Calculated properties

With DFT-PBEsol, we obtain for the (100) facet of CdHgZnS3 (P2_1) (film 6.0 angstroms in thickness) a surface energy of 0.4 J m-2.
Calculations on the neutral V_As defect (site 2 of 7) in In4GaAl2As7 (R3m) (42-atom supercell, elemental reference states) with DFT-HSE06 (remark: doubtful: it includes the strain energy of another functional's geometry) yield a formation enthalpy of 3.4 eV.
Calculations on the As_Si defect (next to 4 Ni) in VNiSi (P3m1) (1-in-12 replacement) with DFT-PBEsol yield an average DOS within approximately ±0.4 eV of the Fermi level of 0.813 states/eV per atom, a spin polarisation of the electronic states near the Fermi level of -2.43 %, a net μ_spin per cell of 3.214 μB and a maximum local spin moment of 0.430 μB.
Calculations on Hg2Zn3Se3Te2 (Cm) with DFT-HSE06 yield a mean interatomic distance between selenium and its 4 nearest neighbouring atoms of 2.576 Å.